Computed values

SrSnS<sub>2</sub> (100) [Pmn2<sub>1</sub>], film 8.3 angstroms in thickness; WC; calculated direct band gap: 1.330 eV
CaMgSbI [R-3m], sheet, layer number N = 1; rMS-RPBEl; average electron effective mass: 0.26 m₀
KLi<sub>2</sub>SbSe<sub>4</sub> [I-42m], Bi substitutional on Se, 1 out of 16; HSE06; calculated largest spacing between adjacent energy levels near the Fermi level: 1.324 eV; calculated HOMO-LUMO gap: 0.000 eV
InAl<sub>5</sub>P<sub>3</sub>Sb<sub>3</sub> [P3m1], Zn substitutional on In, 1 out of 4; HSE06 (remark: doubtful); total magnetic moment per cell: 0.000 μB; largest on-site spin moment: 0.000 μB
ScHfTe<sub>4</sub> [P2/m], Nb substitutional on Hf, 1 out of 4; r2SCAN+SOC (remark: doubtful: it includes the strain energy of another functional's geometry); ΔE<sub>sub</sub>: 1.36 eV
MnCo<sub>2</sub>Se<sub>6</sub> [C2/m], sheet, layer number N = 1; r2SCAN+rVV10; work function: 5.66 eV
ReSTe [P-1]; rVV10; lowest zone-centre optic mode frequency (negative when imaginary): 99.02 cm-1
HfTi<sub>2</sub>SiO<sub>8</sub> [Imm2]; LDA; calculated largest spacing between adjacent energy levels near the Fermi level: 1.575 eV; calculated HOMO-LUMO gap: 1.575 eV
YCo2AlC [Cmcm], (100) surface, 7.6 Å film; LDA (remark: doubtful: it includes the strain energy of another functional's geometry); surface energy: 2.41 J/m2
YRuIn3 [Pm-3m], Pt substituting for Ru, 1 in 6; r2SCAN; unit-cell edge length a: 6.842 Å; average distance from the dopant site to its 8 nearest neighbors: 2.881 Å; relative change in mean atomic volume: 0.424 %
BaSbO<sub>2</sub>Cl (100) [Cmcm], film 8.7 angstroms in thickness; PBEsol; electron affinity χ: 4.07 eV
Ag<sub>2</sub>SeS<sub>3</sub>Ta<sub>2</sub>O<sub>14</sub> [Pm]; HSE06+D3; ΔH<sub>mix</sub> relative to AgSe<sub>2</sub>TaO<sub>7</sub> (Cmcm) and AgS<sub>2</sub>TaO<sub>7</sub> (Cmcm): 0.707 meV/atom
Sc<sub>5</sub>As<sub>4</sub>S [I4/m]; PBEsol; electronic density of states near the Fermi level (within about 0.4 eV): 0.241 states/eV per atom
ZrPtZn<sub>2</sub> [F-43m]; SevenNet-l3i5 (machine-learned potential); lowest zone-centre optic mode frequency (negative when imaginary): 55.34 cm-1
Zr3S2Se4 [C2/m], sheet, 1 layer; HSE06+D3(BJ); calculated direct band gap: 1.499 eV; hole effective mass m<sub>h</sub>* harmonically averaged over directions: 0.209 m₀
MgZn<sub>3</sub>Te<sub>4</sub> [Amm2], Cu substitutional on Zn (site 2 of 2), 1 out of 12; rMS-RPBEl (remark: doubtful: it includes the strain energy of another functional's geometry); ΔE<sub>sub</sub>: 1.29 eV